Compound  Space group  Functional  Result
Ce2MnSe4  P21  r²SCAN  volume 27.7 Å³/atom
MnTcO3  Pnma  r2SCAN+U  shear modulus 85 GPa; Young's modulus 224 GPa